We ran r2SCAN with HSE06 band edges on Pt₇Cu/Si(110) (remark: this method failed its lab check) and found that its Schottky barrier to the conduction band is 0.63 eV and its Schottky barrier to the valence band is 0.49 eV.

When YPd3 on CdSe(000-1) is calculated with r2SCAN with HSE06 band edges (remark: this method failed its lab check), the Schottky barrier to the conduction band is -0.29 eV and the Schottky barrier to the valence band is 1.70 eV.

When Bi₂Al₄O₉(010) covered by TiO₂(112) (I4₁/amd) is calculated with r2SCAN+rVV10 with HSE06 band edges, the valence band offset (film relative to the substrate) is -1.37 eV and the conduction band offset (film relative to the substrate) is -1.64 eV.

When As₂Se₃(010) with a hexagonal NbN(101̄0) overlayer is calculated with r2SCAN+rVV10 (remark: this method failed a lab check: work of separation), the work of separation is 0.44 J m⁻².

We ran r2SCAN+rVV10 on TiS₃(001) with a ScAs(100) overlayer and found that its shortest interfacial contact distance is 3.11 angstrom and its interface dipole is -0.61 eV.

In the lab, the interface of GaN with Ga2O3 shows a valence band offset of 1.4 eV (GaN's edge is the higher, polycrystalline Ga2O3, by oxidation, XPS Kraut method). We ran r2SCAN with hybrid band edges on a film of Ga₂O₃ on GaN(0001) (remark: a learned potential made the glass; this method failed its lab check) and found that its valence band offset (semiconductor relative to the insulator) is 1.16 eV and its IPE threshold is 3.41 eV.

We ran r2SCAN+rVV10 on Zr(0001) on top of BaF₂(110) and found that its interfacial spacing d is 2.38 angstrom.

We ran r2SCAN meta-GGA on YSi/Si(111), with Ge segregation and found that its interfacial energy σ is 0.79 J m⁻².

We ran r2SCAN+rVV10 with HSE06 band edges on Fm-3m Ir(111) on P63mc CdS(10-10) (remark: this method failed a lab check: a barrier's change between two metals on one substrate) and found that its Schottky barrier to the conduction band is 0.29 eV and its Schottky barrier to the valence band is 1.90 eV.

We ran r2SCAN+rVV10 with HSE06 band edges on the β-W(110)/ScAlO₃(100) contact (remark: this method failed a lab check: a barrier's change between two metals on one substrate) and found that its Schottky barrier to the conduction band is 2.12 eV and its Schottky barrier to the valence band is 4.42 eV.

We ran r2SCAN+rVV10 on SrMg₂Bi₂(0001) with a TiRu(111) overlayer (remark: this method failed a lab check: work of separation) and found that its work of separation is 2.59 J m⁻².

When the CoGe₂(110)/Zr₂N₂S(0001) contact is calculated with r2SCAN+rVV10 with HSE06 band edges (remark: this method failed a lab check: a barrier's change between two metals on one substrate), the Schottky barrier to the conduction band is 0.06 eV and the Schottky barrier to the valence band is 1.38 eV.

When the junction between In₀.₆₂₅Ga₀.₃₇₅As and GaAs₀.₆₈₇₅Sb₀.₃₁₂₅, strained to InP (001) is calculated with HSE06+SOC, the conduction band offset (second layer relative to the first layer) is 0.378 eV, the valence band offset (first layer relative to the second layer) is -0.286 eV, the theoretical E_g(first layer) is 0.536 eV and the theoretical E_g(second layer) is 0.628 eV.

We ran r2SCAN meta-GGA on Ti_Ni at the NiSi(010)/Si(001) interface (incorporated dose: 1.69x10^14 at/cm2) (remark: another sort of site lies lower; an idealized interface; this method failed its lab check) and found that its Φ_Bn is 0.53 eV and its hole barrier height is 0.25 eV.

We ran r2SCAN with HSE06 band edges on Pd₅B₂/SiGe(001) (remark: this method failed its lab check) and found that its Schottky barrier to the conduction band is 0.75 eV and its Schottky barrier to the valence band is 0.28 eV.

When a film of Al₀.₅Si₀.₅O₁.₂₇N₀.₃₂ on 1L-MoSe₂ is calculated with r2SCAN with hybrid band edges (remark: a learned potential made the glass; this method failed its lab check), the conduction band offset (insulator relative to the semiconductor) is 1.979 eV and the valence band offset (semiconductor relative to the insulator) is 3.114 eV.